Simulation summary

C2N3Nb3Zr2 (I4mm) by PET-MAD-S 1.6 (machine-learned potential) -> elastic constant C44 101.7 GPa, Poisson's ratio (Hill average) 0.262, longitudinal speed of sound in a polycrystal 7.415 km/s, transverse speed of sound in a polycrystal 4.209 km/s, elastic Debye temperature 614.8 K